Simulation summary

Compound, Space group, Theory, Calculated band gap [eV]
CoFe5Rh2, P42/mmc, PBEsol+DMFT, 0.00
BaFe4GdO7, I-4, hybrid DFT (HSE06), 0.00